DFT results

At the HSE level, P on Si's site with added H near the interface of nitrided SiO2 on the polar faces of 4H-SiC (Si-face 4H-SiC(0001)/nitrided SiO2 interface 1, 5.8 Å on the 4H-SiC side) (remark: one site in one model; this method missed its lab check) shows an isotropic P-31 hyperfine parameter of the atom with the largest spin population, charge +1 of 397.7 MHz.